PBEsol+DMFT run on Co4Ni in Immm, +1% biaxial strain in the (100) plane finished: calculated electronic band gap = 0.00 eV
PBEsol0 run on LiYTi₂O₆ in R3, -0.5% uniaxial strain along [11-20] finished: calculated Eg (direct) = 5.589 eV